We ran WC on a (10-11)-oriented surface of copper (Cu) in R-3m, No. 166 (thickness t = 10.8 Å) (remark: doubtful: it includes the strain energy of another functional's geometry) and found that its γ_surf is 1.67 J/m2. In the lab, Cu (Fm-3m) shows a mean surface energy of 1.65 J/m².
We ran LDA on the Sc2Cu2Bi (101) surface in P4/mbm, No. 127 (thickness t = 6.7 Å) and found that its DOS within ~0.2 eV of E_F is 0.698 states/eV per atom.
When the neutral Ta vacancy (V_Ta) (site 1 of 2) in CrTiTaC3 in Cm, No. 8 (24-site supercell) is calculated with r²SCAN, the DOS within ~0.4 eV of E_F is 0.362 states/eV per atom, the spin polarization ratio near the Fermi energy is 4.11 %, the total magnetic moment per cell is 0.434 μ_B and the largest on-site spin moment is 1.869 μ_B.
We ran PBEsol on the neutral Cu vacancy (V_Cu) (site 1 of 2) in MgCu2P2O8 in C2, No. 5 (52-site supercell) and found that its calculated energy of the lowest unoccupied state relative to the highest occupied state is 0.000 eV.